Calculated properties

At the DFT (r2SCAN) level, a Ga atom (bonded to 4 O; 3.52 Å from the defect) at an O vacancy holding one H (charge -1; as H on metal; the missing O was bonded to 1 In and 2 Ga; nearest metals In at 1.9 Å, Ga at 2.0 Å, Ga at 2.8 Å, Ga at 3.5 Å and Ga at 3.6 Å) in amorphous In-Ga oxide (In:Ga = 1:5) (remark: not checked against measurements; a learned potential made the glass; it may ionize in a larger cell; metals trap two of the electrons, and in HSE06 such forms are almost never as stable as charge +1; without the cell's charged background, about 0.2 eV higher per unit of positive charge; with the core hole its sign may differ) shows an initial-state Ga 1s binding-energy shift (relative to its element's mean in the defect-free film) of -0.23 eV and an initial-state Ga 1s binding-energy shift (relative to the same atom without the defect) of -0.05 eV.

At the DFT (r2SCAN) level, a Ga atom (bonded to 4 O; 2.70 Å from the defect) at interstitial H (charge -1; as a hydroxyl; nearest metals Zn at 2.2 Å, Zn at 2.5 Å, Ga at 2.7 Å, Ga at 2.8 Å and Ga at 3.0 Å) in gallium zinc oxide (amorphous, 1 Ga per 1 Zn) (remark: not checked against measurements; a learned potential made the glass; metals trap two of the electrons; without the cell's charged background, about 0.2 eV higher per unit of positive charge; with the core hole its sign may differ) shows an initial-state Ga 1s binding-energy shift (relative to its element's mean in the defect-free film) of 0.04 eV and an initial-state Ga 1s binding-energy shift (relative to the same atom without the defect) of 0.01 eV.